Simulation summary

crystal & space group & system & functional & remark & result \\
\hline
Ni$_2$AgSi & No. 123 & (110) surface, 5.8 Å thick & DFT (r2SCAN) & - & DOS within ~0.2 eV of E$_F$ 0.518 states/eV per atom \\
Sc$_2$Zn$_2$Sn & - & slab cut parallel to the (100) plane, ~10 Å thick, indexed on the ordered crystal's axes, outermost Sc replaced by Lu & DFT (r2SCAN) & - & DOS within ~0.2 eV of E$_F$ 0.559 states/eV per atom \\
ScZrZn$_2$ & No. 225 & (110) surface, 11.6 Å thick & DFT-LDA & - & DOS within ~0.2 eV of E$_F$ 0.959 states/eV per atom \\
Hf3NbCN2 & Imm2 & (010) surface, 11.3 Å film & r2SCAN+SOC & - & DOS within ~0.2 eV of E$_F$ 0.450 states/eV per atom \\
NbNiAl$_2$ & No. 119 & (100) surface, 5.7 Å thick & DFT (r2SCAN) & - & DOS within ~0.2 eV of E$_F$ 0.665 states/eV per atom \\
BaAsF & No. 63 & (110) surface, 8.5 Å thick & MS-PBEl & doubtful & DOS within ~0.2 eV of E$_F$ 0.308 states/eV per atom \\
MoCo$_2$ & No. 194 & (10$\bar{1}$0) surface, 8.0 Å thick & DFT (PBEsol) & doubtful & DOS within ~0.2 eV of E$_F$ 1.395 states/eV per atom; spin polarisation near the Fermi level -2.89 %; maximum local spin moment 1.235 μB \\
AuCuSn$_2$ & No. 164 & (10$\bar{1}$0) surface, 3.7 Å thick & hybrid DFT (HSE06) & - & DOS within ~0.2 eV of E$_F$ 0.471 states/eV per atom \\